r2SCAN meta-GGA predicts that InGaAl2N4 (C2/m) (at 5 GPa) has a longest distance from Ga to its first shell of neighbours of 2.152 Å and a change in volume of -1.992 %.